DFT results

compound & symmetry & case & method & formation energy [eV] \\
\hline
Sr9Sn3O2 & P-3m1 & neutral Sr vacancy, Sr-rich & r2SCAN & 0.62 \\
Lu$_{2}$Mn$_{3}$Sb$_{3}$O$_{14}$ & C2/m, #12 & neutral O vacancy (V$_{\mathrm{O}}$), O-rich limit & r²SCAN+U & 2.71 \\
Zn2SiSe4 & I-4 & neutral Zn vacancy, Zn-rich & r2SCAN & 2.99 \\
AgMgGaTe$_{3}$ & C222$_{1}$, #20 & neutral Ag vacancy (V$_{\mathrm{Ag}}$), Ag-rich limit & r2SCAN & 0.84 \\